Task: estimate the PBEsol+DMFT result for rhombohedral Ba₂NiGe (R3m, #160).
Answer: maximum long-time d-shell magnetic moment in the paramagnetic phase 0.079 μB, largest instantaneous d-electron local moment 0.939 μB and mass enhancement m*/m 1.129

Q: What does r²SCAN give for tetragonal Ag₂ZnPbTe₄ (I-42m, #121) (remark: without LO-TO splitting)?
A: The ω_max(Γ) is 177 cm⁻¹.

Task: estimate the PET-MAD-S 1.6 (machine-learned potential) result for tetragonal BaCdGa₃ (I-4m2, #119).
Answer: average volume per atom 23.6 A^3/atom

Q: What does LDA give for monoclinic Ag₂HgGeSe₃Te (Cm, #8)?
A: The wavenumber of the lowest-lying optical phonon at the Brillouin zone centre (negative if imaginary) is 18.48 cm⁻¹.

Q: What does PBEsol give for orthorhombic TiSe₂ (Pnma, #62)?
A: The wavenumber of the lowest-lying optical phonon at the Brillouin zone centre (negative if imaginary) is 40.13 cm⁻¹.

Task: estimate the EAM (force field) result for cubic Pd₇Cu (Fm-3m, #225).
Answer: average volume per atom 14.4 A^3/atom

Q: What does PET-OMat-S (machine-learned potential) give for cubic NbRhCo₄ (F-43m, #216)?
A: The wavenumber of the lowest-lying optical phonon at the Brillouin zone centre (negative if imaginary) is 104.5 cm⁻¹.

Task: estimate the PET-OMat-S (machine-learned potential) result for tetragonal NbFe₄ (I4/mmm, #139).
Answer: elastic constant C44 72.69 GPa, Poisson's ratio from the Hill-averaged bulk and shear moduli 0.346, speed of sound (longitudinal, polycrystalline) 5.553 km/s, polycrystalline shear wave velocity 2.696 km/s and θD from the mean sound velocity 385.2 K

Task: estimate the PET-MAD-S 1.6 (machine-learned potential) result for orthorhombic Ca₂Pd₄SiGeAs₂ (Amm2, #38).
Answer: polycrystalline shear wave velocity 2.160 km/s and θD from the mean sound velocity 273.6 K

Task: estimate the HSE06 result for rhombohedral PtF₃ (R-3c, #167) (remark: doubtful: it relaxed to a cell whose proportions differ from the given one's by over 8%).
Answer: computed energy gap 0.00 eV

Q: What does PBEsol+SOC give for RuRh (P4/nmm)?
A: The electronic DOS in a window of about ±0.2 eV centered on the Fermi energy is 1.072 states/eV per atom and the average Fermi velocity is 5.330 10⁵ m/s.

Task: estimate the r²SCAN result for cubic PtAu₃ (Pm-3m, #221) (with the lattice vectors of PtPd₃).
Answer: electronic DOS in a window of about ±0.2 eV centered on the Fermi energy 0.386 states/eV per atom, average Fermi velocity 8.333 10⁵ m/s, unscreened plasma energy averaged over polarisation directions 7.758 eV and orientation-averaged ρλ product 9.030 10⁻¹⁶ Ω m²

Task: estimate the HSE06 result for AgCuCdSiTe4 (I-4) (+2% biaxial strain in the (110) plane, other dimensions held).
Answer: computed energy gap 1.01 eV

Task: estimate the r²SCAN result for BaSrPCl (R3m) (remark: without LO-TO splitting).
Answer: ω_max(Γ) 236 cm⁻¹

Task: estimate the r²SCAN result for half-Heusler ZrPdGe.
Answer: average volume per atom 19.2 A^3/atom

Task: estimate the SCAN+rVV10 result for YSeI (Pmmn).
Answer: average volume per atom 35.4 A^3/atom

Task: estimate the r²SCAN result for Li5Cu (P4/mmm).
Answer: average volume per atom 17.5 A^3/atom

Q: What does PBEsol give for orthorhombic AuP (Imma, #74) (remark: without LO-TO splitting)?
A: The ω_max(Γ) is 504 cm⁻¹.

Task: estimate the PET-OMAD-S+D3(BJ) (machine-learned potential) result for rhombohedral NaYSSe (R3m, #160) (remark: without LO-TO splitting).
Answer: ω_max(Γ) 270 cm⁻¹

Task: estimate the PBEsol result for monoclinic Na₂BiSbSe₄ (P2/m, #10).
Answer: K0 38 GPa

Q: What does PET-MAD-S 1.6 (machine-learned potential) give for rhombohedral CsSbTe₂ (R3m, #160)?
A: The average volume per atom is 40.0 A^3/atom.

Q: What does PET-MAD-S 1.6 (machine-learned potential) give for hexagonal HfZrNbN₃ (P-6m2, #187)?
A: The elastic constant C44 is 158.8 GPa, the Poisson's ratio from the Hill-averaged bulk and shear moduli is 0.201, the speed of sound (longitudinal, polycrystalline) is 6.947 km/s, the polycrystalline shear wave velocity is 4.250 km/s and the θD from the mean sound velocity is 621.2 K.

Task: estimate the r²SCAN result for hexagonal TaCuGe (P6₃/mmc, #194).
Answer: average volume per atom 14.6 A^3/atom

Task: estimate the r²SCAN result for monoclinic NaInSe₂ (C2, #5) (with the lattice vectors of NaInS₂).
Answer: average nearest-neighbor distance ⟨dNN⟩ 2.613 Å and average distance from the Se site to its 2 nearest neighbors 2.556 Å